First-principles data

With RPBE, we obtain for half-Heusler ZrCoSb a calculated widest gap near the Fermi level of 1.103 eV and a calculated gap between filled and empty levels of 1.103 eV.